Calculated properties

At the PBE+U level, Rb3V2O2F7 (C2/c) shows a ΔH_f of -3.0 eV atom⁻¹.
At the PBEsol level, Bi2O2Se (I4/mmm) (-4.5% uniaxial strain along [001]) shows a strain energy of 13.67 meV per atom and a uniaxial stress (tension positive) of -5.233 GPa.
According to PET-OMAD-S+D3(BJ) (machine-learned potential), HfSiC2 (R3m) (remark: without LO-TO splitting) has a highest optical phonon frequency at Γ of 789 cm^-1.
According to r²SCAN+rVV10, WSSe (P-3m1) (remark: doubtful: it includes the strain energy of another functional's geometry) has a ΔH_f of -0.8 eV atom⁻¹.
According to PBE, LiNbO3-type TiFeO3 has a magnetic moment per atom of 0.8 Bohr magnetons per atom.
According to PBE, half-Heusler HfNiSi has a Poisson's ratio (Voigt–Reuss–Hill average) of 0.262, a polycrystalline longitudinal sound velocity of 5.457 km/s, a speed of sound (shear waves, polycrystal) of 3.100 km/s and an elastic-constant Debye temperature T_D of 406.2 K.
At the PBE level, Cd3F2Br4 (I4/mmm) (remark: doubtful) shows a direction-averaged hole mass m_h (harmonic mean) of 1.506 mₑ.
According to PBE, Ca2Mn2SbAs2 (C2/m) has a maximum local spin moment of 3.620 μ_B.
At the PBE level, Ga3As2Sb (P3m1) ((0001) biaxial strain, ε = +1%) shows a calculated energy band gap of 0.0 eV.
According to SevenNet-0 (machine-learned potential), Y2Al5BN8 (P3m1) has a ΔH_f of -1.1 eV atom⁻¹.
At the r2SCAN level, In4AlGaAs4Sb2 (P3m1) (-2.4% uniaxial strain along [1-100]) shows a strain energy of 4.290 meV per atom and a uniaxial stress (tension positive) of -1.951 GPa.
At the HSE06@PBE level, Li2ClBr (Amm2) shows a calculated energy band gap of 5.4 eV.
According to PBEsol, Mg2GePBr3 (P4/mmm) has a ΔH_f of -0.9 eV atom⁻¹.
At the PBE+D3(BJ) level, TiMoSSe3 (P3m1) shows an atomic volume of 20 Å³/atom.
According to PW91, CaPbTi2S6 (P4/mmm) has a mean density of states in a window of roughly ±0.2 eV centred on E_F of 0.300 states/eV per atom.
At the MACE-MPA-0 (machine-learned potential) level, Fe7Co (C2/m) shows a bulk modulus of 214 GPa.